Simulation summary

When Sb substituting for Se in TiMoSe2Te2 [P-6m2] (under -0.8% of biaxial strain in the (0001) plane (on the ordered crystal's own axes), 1 in 8) is calculated with PBE+D3(BJ), the substitution energy is 1.5 eV.
When Ge substituting for Ga in InGaAlBSb4 [Cm] (1 in 4) is calculated with r2SCAN, the substitution energy is 0.9 eV.
When P substituting for S (site 2 of 4) in W3MoS4Te4 [Pm] (1 in 8) is calculated with PET-OMat-S (machine-learned potential) (remark: doubtful: it includes the strain energy of another functional's geometry), the substitution energy is 1.3 eV.
When Te_Br (next to 3 Pb) in Pb2SnBr2I4 [P3m1] (1-in-8 replacement) is calculated with PBE+D3 (remark: doubtful: it includes the strain energy of another functional's geometry), the substitution energy is 2.3 eV.
We ran PBE on F_O (site 3 of 4) in Mg7ZnO8 [Cmmm] (1-in-16 replacement) (remark: doubtful: it includes the strain energy of another functional's geometry) and found that its substitution energy is 1.7 eV.
When O_C in HfZrC2 [R-3m] (1-in-14 replacement) is calculated with AM05 (remark: doubtful: it includes the strain energy of another functional's geometry), the substitution energy is -4.3 eV.
We ran LDA on W_Ta in Ta2O5 [Cmmm] (1-in-8 replacement) (remark: doubtful) and found that its substitution energy is 3.0 eV.
When P_Te in InTe [I4/mcm] ((001)-oriented, in-plane biaxial strain of +1%, 1 of 16 sites doped) is calculated with PBEsol (remark: doubtful), the substitution energy is 1.1 eV.
We ran PET-OMat-S (machine-learned potential) on Ru_Ta (site 4 of 4) in Ta5NbN6 [Cm] (1-in-10 replacement) and found that its substitution energy is 4.0 eV.
We ran PBE on Ge substituting for As in NaSn2As2 [R-3m] (1 in 14) and found that its substitution energy is 0.9 eV.
When Al_Ga (site 2 of 3) in Y2CuGa8 [Cmmm] (1-in-24 replacement) is calculated with r2SCAN, the substitution energy is 0.2 eV.
When Fe_Mn in MnZnS2 [P4/mmm] (1-in-8 replacement) is calculated with SevenNet-l3i5 (machine-learned potential), the substitution energy is 1.0 eV.
We ran PBE on Sn_Ta (site 1 of 2) in TaNbC [P2/m] (1-in-8 replacement) and found that its substitution energy is 3.2 eV.
When Ni_Co in TaNbCo4 [F-43m] (1-in-16 replacement) is calculated with PBEsol, the substitution energy is 0.0 eV.
We ran PET-OMat-S (machine-learned potential) on Zr_Nb in fergusonite YNbO4 (1-in-4 replacement) and found that its substitution energy is 0.2 eV.
When Cl substituting for Te (3-fold site) in SnGe2SeTe2 [P3m1] (1 in 8) is calculated with PET-OMAD-S (machine-learned potential), the substitution energy is -0.3 eV.
When Se_As in InAs (1-in-16 replacement) is calculated with PBE+D3(BJ) (remark: doubtful: it includes the strain energy of another functional's geometry), the substitution energy is -0.1 eV.
When P substituting for O in TiO2-II [Pbcn] (1 in 16) is calculated with PBEsol, the substitution energy is 6.3 eV.
We ran PET-OMat-S+D3(BJ) (machine-learned potential) on Al substituting for Mo (site 2 of 4) in Mo4SSe7 [P3m1] (1 in 12) and found that its substitution energy is 2.3 eV.
When Cr_Pt in SnPtSe4 [P-3m1] (1-in-4 replacement) is calculated with MACE-MPA-0 (machine-learned potential) (remark: doubtful: it includes the strain energy of another functional's geometry), the substitution energy is 0.1 eV.
We ran MACE-MPA-0 (machine-learned potential) on Sb_Se in Ca4Te3Se [Pm-3m] (1-in-4 replacement) and found that its substitution energy is 2.3 eV.
When Zn substituting for In (site 1 of 2) in gamma-InSe [R3m] (1 in 14) is calculated with PBE+D3 (remark: doubtful: it includes the strain energy of another functional's geometry), the substitution energy is 0.5 eV.
We ran PET-OMAD-S+D3(BJ) (machine-learned potential) on Br_Se in Se [P3121] (1-in-27 replacement) and found that its substitution energy is 0.0 eV.
When Cl_S (next to 3 Mg and 1 Zn) in Mg2CdZnS4 [R3m] (1-in-16 replacement) is calculated with r2SCAN (remark: doubtful), the substitution energy is 1.4 eV.
When As_Si in LaNi2SnSi [I4mm] (1-in-5 replacement) is calculated with r²SCAN+rVV10, the substitution energy is -0.5 eV.
When Ni_Co in CoTe2 [Pnnm] (1-in-8 replacement) is calculated with PBEsol, the substitution energy is 0.1 eV.
We ran SevenNet-l3i5 (machine-learned potential) on Ga_Si (next to 4 Co) in Co2NiSi6 [P-3m1] (1-in-24 replacement) and found that its substitution energy is 0.5 eV.
When Ga_Ge in GeFe2O4 [I41/amd] (1-in-4 replacement) is calculated with LDA, the substitution energy is -0.8 eV.
We ran MACE-MPA-0 (machine-learned potential) on Sb_Se in a sheet of Al2SeS (1-in-9 replacement) and found that its substitution energy is 2.4 eV.
When Ta substituting for W in WMoO6 [P4mm] (1 in 4) is calculated with SCAN (remark: doubtful: it includes the strain energy of another functional's geometry), the substitution energy is -0.8 eV.
When P_S in Zn6SSe5 [P3m1] (1-in-4 replacement) is calculated with PBE (remark: doubtful: it includes the strain energy of another functional's geometry), the substitution energy is 2.1 eV.
When Si_Al in L10 TiAl (1-in-16 replacement) is calculated with PET-MAD-S 1.6 (machine-learned potential), the substitution energy is -0.3 eV.